Q: What does r²SCAN on r²SCAN+rVV10 geometries give for a freestanding (001)-oriented Hf0.5Zr0.5O2 thin film 6 cation layers thick, cut from the ferroelectric orthorhombic Pca2_1 phase (polar axis c, Hf and Zr in alternate planes, in-plane lattice relaxed, with areas as cut, with 1 × (OH⁻ added on the positive face and H⁺ added on the negative face) per 26 Å² cell) (remark: not checked against measurements; sensitive to the arrangement of H)?
A: The vacuum level on the side the polarization points toward minus that on the opposite side is 0.18 eV.

Q: What does LDA on r²SCAN+rVV10 geometries give for a freestanding (101)-oriented ZrO2 thin film 6 cation layers thick, cut from the ferroelectric orthorhombic Pca2_1 phase (polar axis c, with 3 H2O taken up on each face and 1 × (H⁺ taken off on the positive face and H⁺ added on the negative face) per 37 Å² cell) (remark: not checked against measurements; sensitive to the arrangement of H)?
A: The vacuum level on the side the polarization points toward minus that on the opposite side is 1.11 eV.

Task: estimate the r²SCAN on r²SCAN+rVV10 geometries result for a freestanding (011)-oriented HfO2 thin film 7 cation layers thick, cut from the ferroelectric orthorhombic Pca2_1 phase (polar axis c, bare) (remark: not checked against measurements; it may have no barrier to the lower form; only metastable).
Answer: vacuum level on the side the polarization points toward minus that on the opposite side -2.07 eV

Task: estimate the PBEsol on r²SCAN+rVV10 geometries result for a (0001) slab in vacuum with 10 cation layers cleaved from bulk wurtzite AlN (space group P6_3mc) (2×2 cell, with 3 × (OH⁻ added on the positive face and H⁺ added on the negative face) per 33 Å² cell) (remark: not checked against measurements; sensitive to the arrangement of H).
Answer: vacuum level on the side the polarization points toward minus that on the opposite side 2.64 eV

Task: estimate the r²SCAN on r²SCAN+rVV10 geometries result for a (0001) slab in vacuum with 6 cation layers cleaved from bulk wurtzite GaN (space group P6_3mc) (2×2 cell, with 3 × (OH⁻ added on the positive face and H⁺ added on the negative face) per 35 Å² cell) (remark: not checked against measurements; sensitive to the arrangement of H).
Answer: vacuum level on the side the polarization points toward minus that on the opposite side 2.73 eV